r2SCAN predicts that the point defect K_Ba in BaCaCuO3 [P-1] (1 in 6) has a density of states within about 0.4 eV of the Fermi energy of 0.103 states/eV per atom.

SOGGA gives the point defect P_N in La2ZnN2 [I4/mmm] (1 in 10) a density of states within about 0.4 eV of the Fermi energy of 0.347 states/eV per atom.

r²SCAN+SOC predicts that a neutral Rh vacancy (site 3 of 3) in Rh5Pt2 [I4/mmm] (35-atom cell) has a density of states within about 0.4 eV of the Fermi energy of 1.371 states/eV per atom.

PBEsol gives Fe8Al7Pt [I4/mmm] (close pair) a density of states within about 0.4 eV of the Fermi energy of 0.951 states/eV per atom, a DOS spin polarization near E_F of -52.34 %, a total magnetic moment per cell of 22.77 Bohr magnetons and a max. atomic spin moment m_s of 2.004 Bohr magnetons.